Calculated properties

Ba2Sr2SSe3 (Pmmm)
functional: r2SCAN+D3(BJ)-ATM
formation energy: -2.41 eV per atom

AuZrAsO5 (C2/c)
functional: AM05
formation energy: -1.55 eV per atom

KLaCs2I6 (R3, No. 146)
functional: PET-OMAD-S+D3(BJ) (machine-learned potential)
remark: doubtful: it relaxed to a cell whose proportions differ from the given one's by over 8%
formation energy: -1.73 eV per atom

CrW2 (C2/m, No. 12)
functional: AM05
remark: doubtful: it includes the strain energy of another functional's geometry
formation energy: 0.09 eV per atom

HfTi2Fe3Al6 (Imm2)
functional: MACE-MPA-0 (machine-learned potential)
formation energy: -0.28 eV per atom

Ca2BiI (R-3m, No. 166)
functional: vdW-DF-cx
remark: doubtful: it includes the strain energy of another functional's geometry
formation energy: -1.40 eV per atom

TiCu3 (Pm-3m, No. 221)
functional: optB88-vdW
formation energy: 0.11 eV per atom

Au2Sc2SeS3 (Cm)
functional: HSE06
formation energy: -1.20 eV per atom

ZrNi4Zn (F-43m, No. 216)
functional: PBEsol
formation energy: -0.44 eV per atom

LaPdPb2Si (I4mm, No. 107)
functional: TM
formation energy: -0.44 eV per atom

AlVO4 (Cmcm, No. 63)
functional: LDA
remark: doubtful: it includes the strain energy of another functional's geometry
formation energy: -2.95 eV per atom

Li5InO4 (P2/m)
functional: SevenNet-l3i5 (machine-learned potential)
formation energy: -1.79 eV per atom